DFT results

Q: What does r2SCAN+U give for a (22-3)-oriented surface of Ca2W3O8 (Cm) (W2O4 (out of Ca2W3O8) termination above Ca2W3O8, from the bulk band edges)?
A: The EA is 3.41 eV.

Q: What does DFT-r2SCAN give for a (100)-oriented surface of ordered Hf0.5Zr0.5O2 (P21/c) (O termination above Zr, from the bulk band edges)?
A: The EA is 2.56 eV.